Simulation summary

α-cristobalite SiO2(101) at a single-silanol coverage of 4.9 groups/nm², etch step (*O)2TiF2 + HF(g) + H2O(g) → (*O)TiF3 + *OH + H2O(g) (HF breaking the Ti-O back bond, with H2O as the proton's relay; once the site has reacted with 1 HF; Ti in place of the reacting Si atom; the site also has a dative bond to *OH), computational cell spanning 1.63 nm² in the surface plane by r2SCAN+rVV10 (remark: the path runs on past a lower adduct) → ZPE correction to the reaction energy (separated reactants → separated products) 0.10 eV